With r2SCAN, we obtain for In7P4As3 in R3m (R3m atomic arrangement with 29% mixed pairs) a hole effective mass (harmonic mean over directions) of 0.117 m0.
Calculations on Ga4AlN2As3 in R3m (+2% biaxial strain in the (0001) plane) with LDA yield a DOS near EF (about ±0.2 eV) of 0.070 states/eV per atom.